| Compound | Space group | Case | Method | Remark | Result |
|---|---|---|---|---|---|
| the reaction H2O* + I* → HI* + OH* on Mo(321) precovered with 6.3 I per nm² | - | 1.11 nm² cell | harmonic transition-state theory on r2SCAN+rVV10//rev-vdW-DF2 | the same calculation in rev-vdW-DF2 missed its lab check on clean surfaces' barriers; an adsorbed state may be short-lived | log10 of the backward rate constant in s⁻¹ (300 °C, per site at unit coverages) 4.6 |
| diamond cubic Si | Fd-3m, cubic | Be at an interstitial site, charge +1, spin 1/2, about D3d symmetry, nucleus: Si with 4 Si at 2.35 to 2.36 Å, 5.92 Å from the atom with the most spin, mean of 2 alike | DD-PBE0 on HSE06 geometries | rough, as it's sensitive to the k-mesh; the isotropic part lacks core polarization | isotropic ²⁹Si hyperfine coupling a -5.46 MHz; axial ²⁹Si hyperfine coupling b (A∥ = a + 2b) -0.62 MHz |
| zinc-blende GaAs | F-43m | Ga on As's site next to Ga on As's site, charge -1, spin 1/2, about C1 symmetry, nucleus: As with 4 Ga at 2.45 to 2.49 Å, 4.14 Å from the atom with the most spin | DD-PBE0 on HSE06 geometries | sensitive to the k-mesh; the isotropic part lacks core polarization | isotropic ⁷⁵As hyperfine coupling a 23.4 MHz; axial ⁷⁵As hyperfine coupling b (A∥ = a + 2b) 15.5 MHz |
| MgO | Fm-3m | Zr on Mg's site, net spin 0 μB at charge +2 and 1 μB at charge +1 | HISS | this method missed its lab check | transition level above valence band (+2/+1) 5.50 eV; transition level below conduction band (+2/+1) 2.31 eV |
| the gas-phase dissociative ionization e⁻ + SbCl3(SMe2) → SbCl2(SMe2)⁺ + Cl + 2 e⁻ | - | - | r2SCAN-D4//ωB97X-D3(BJ) | not checked against measurements | thermochemical threshold energy at 0 K 9.75 eV |
| 3C-SiC | - | substitutional Zn on the Si site, 3C polytype, charge 0, spin 1, about C3v symmetry, nucleus: C with 3 Si at 1.85 to 1.87 Å and 1 Zn at 2.09 Å, with the most spin, mean of 3 alike | DD-PBE0 on HSE06 geometries | - | isotropic ¹³C hyperfine coupling a 17.7 MHz; axial ¹³C hyperfine coupling b (A∥ = a + 2b) 17.1 MHz; net spin on the atom (in its Voronoi cell) 0.374 electrons |
| tungsten-doped c-SrTiO3 (Pm-3m) (W on 12.5% of Ti sites, 2.1×10²¹ W atoms per cm³) | - | periodically repeated neutral dopants, lattice constants fixed at the undoped r2SCAN values, no SOC | HSE06 on r2SCAN geometries | not checked against measurements | shift of the valence band edge on doping (aligned at the host's cores) -0.219 eV; spectral weight kept by the valence band edge 99 %; share of the valence band edge on W 0.0 %; shift of the conduction band edge on doping (aligned at the host's cores) -0.355 eV; spectral weight kept by the conduction band edge 60 %; share of the conduction band edge on W 27 % |
| threefold-coordinated Ga with a dangling bond, bonded to two As and one O, near the interface of Al2O3 on the Ga-terminated GaAs(001) surface | - | 0.5 Å into the GaAs from interface 2, the lower cation-terminated (001) face of GaAs against Al2O3, total charge 0, reaction: Ga• + HF → Ga-F + H | r2SCAN+rVV10 | one path at one site in one model; the released atom ends up bonded, not free; the top is that of the reactants' approach, before the bond breaks; not checked against measurements | energy of the transition state relative to the neutral dangling bond alone and HF in the gas -0.06 eV |
| O vacancy with added F near the interface of HfO2/SiO2 on Si(001) (model 2) | - | 0.0 Å inside the Si from interface 1, where its top (001) surface meets SiO2 | HSE | one site in one model; not checked against measurements | binding energy (positive if bound) relative to interstitial F 6.6 Å into the Si (Fermi level at the VBM of Si) 1.61 eV; binding energy (positive if bound) relative to interstitial F 6.6 Å into the Si (Fermi level at mid-gap of Si) 1.61 eV; binding energy (positive if bound) relative to interstitial F 6.6 Å into the Si (Fermi level at the CBM of Si) 1.71 eV |
| interstitial hydrogen in amorphous indium magnesium oxide (In:Mg = 5:1) | - | - | HISS + transition-state theory with r2SCAN prefactors | a learned potential made the glass; the activation energy is too high, to judge by measurements on In-Ga-Zn oxides | standard deviation over samples of the activation energy of the defect's diffusivity (charge +1, 100 to 400 °C) 0.20 eV |
| non-crystalline In–Ga–Zn oxide with [In]:[Ga]:[Zn] = 1:3:6 | - | O atom (bonded to 1 In and 2 Zn; 3.41 Å from the defect) at interstitial H (charge -1; as a hydroxyl; nearest metals Zn at 2.6 Å, Zn at 2.6 Å, Zn at 2.6 Å, Ga at 2.7 Å and Zn at 2.7 Å) | r²SCAN | such values missed their lab check; a learned potential made the glass; metals trap two of the electrons, and in HSE06 such forms are almost never as stable as charge +1; includes a lasting rearrangement of the glass | quadrupole coupling C_Q of ¹⁷O -1.82 MHz; field-gradient asymmetry η 0.54 |
| slab model of the monoclinic Hf0.5Zr0.5O2 (001) surface (P21/c, free-standing, 6 cation layers) | - | Hf and Zr planes in alternation, 2×1 cell, bare slab, 2 Dy substituted for Hf and 1 O vacancy per 53 Å² cell, dopants in the surface cation layer of the pre-doping lower-vacuum-level face | LDA on r2SCAN+rVV10 geometries | not checked against measurements | solution energy (taking up bixbyite Dy2O3 and giving off monoclinic HfO2) -0.431 eV per Dy; change on doping in the vacuum-level step (face with the higher vacuum level before doping minus face with the lower vacuum level before doping) 0.62 eV |